DFT results

* AuPS2 [Pm], temperature: 600 K: r2SCAN+rVV10 median phonon group velocity (heat-carrying modes, κ_max direction) 4.0 km/s, median phonon scattering time for heat-carrying modes in the direction of best heat conduction 1.8 ps
* Al3AsTe3 [Cm], temperature: 300 K: r2SCAN+rVV10 median speed of heat-carrying phonons along the lowest-κ direction 1.2 km/s, median phonon lifetime (heat-carrying modes, minimum-κ direction) 35 ps
* ordered Ba0.5Sr0.5CuO2 [Amm2], temperature: 600 K: r2SCAN meta-GGA median speed of heat-carrying phonons along the lowest-κ direction 1.6 km/s, median phonon lifetime (heat-carrying modes, minimum-κ direction) 2.9 ps
* wolframite-type manganese molybdate, temperature: 300 K: r2SCAN+U median phonon group velocity (heat-carrying modes, κ_max direction) 2.3 km/s, median phonon scattering time for heat-carrying modes in the direction of best heat conduction 3.4 ps
* diphosphorus trisulfide (P2S3) [Pmn21], temperature: 300 K: r2SCAN+rVV10 median speed of heat-carrying phonons along the lowest-κ direction 1.7 km/s, median phonon lifetime (heat-carrying modes, minimum-κ direction) 11 ps
* Ca2BN2H [Pnma], temperature: 600 K: r2SCAN meta-GGA median phonon group velocity (heat-carrying modes, κ_max direction) 2.5 km/s, median phonon scattering time for heat-carrying modes in the direction of best heat conduction 1.3 ps
* CaSbAsO6 [P-31c], at 600 K: r2SCAN meta-GGA median phonon group velocity (heat-carrying modes, κ_max direction) 2.8 km/s, median phonon scattering time for heat-carrying modes in the direction of best heat conduction 5.1 ps
* trippkeite (copper(II) metaarsenite), temperature: 300 K: r2SCAN meta-GGA median phonon group velocity (heat-carrying modes, κ_max direction) 2.4 km/s, median phonon scattering time for heat-carrying modes in the direction of best heat conduction 1.2 ps
* CaSn4Te5 [Immm], at 300 K: r2SCAN+rVV10 median speed of heat-carrying phonons along the lowest-κ direction 1.1 km/s, median phonon lifetime (heat-carrying modes, minimum-κ direction) 2.7 ps
* NaRbO [P4/nmm], temperature: 300 K: r2SCAN meta-GGA median phonon group velocity (heat-carrying modes, κ_max direction) 1.8 km/s, median phonon scattering time for heat-carrying modes in the direction of best heat conduction 1.1 ps
* SrYAgTe3 [Pnma], at 300 K: r2SCAN+rVV10 median speed of heat-carrying phonons along the lowest-κ direction 1.4 km/s, median phonon lifetime (heat-carrying modes, minimum-κ direction) 24 ps
* CrSbS4 [C2/m], at 300 K: r2SCAN+rVV10 median speed of heat-carrying phonons along the lowest-κ direction 1.5 km/s, median phonon lifetime (heat-carrying modes, minimum-κ direction) 87 ps
* AuInS2 [R-3m], at 300 K: r2SCAN meta-GGA median speed of heat-carrying phonons along the lowest-κ direction 1.4 km/s, median phonon lifetime (heat-carrying modes, minimum-κ direction) 54 ps
* Ba2FeO3F [P4/nmm], at 300 K: r2SCAN+U median speed of heat-carrying phonons along the lowest-κ direction 2.0 km/s, median phonon lifetime (heat-carrying modes, minimum-κ direction) 22 ps